Calculated properties

Calculations on the (010) face of YbTaO4 (ytterbium tantalum oxide) (P2/c) (film thickness 5.3 Å) with DFT (r2SCAN) (remark: 4f levels left out) yield an electron affinity of 2.84 eV.
With optB88-vdW, we obtain for Ga4Al2P3Sb3 (P3m1) a calculated energy gap between occupied and unoccupied states of 0.000 eV.
Calculations on the (001) face of TiBi4 intermetallic (C2/c) (film thickness 4.5 Å) with HISS yield an E_vac − EF of 4.11 eV.
With hybrid DFT (HSE06), we obtain for Sr4Ca6Pd3Ir intermetallic (P1) a calculated band gap of 0.00 eV.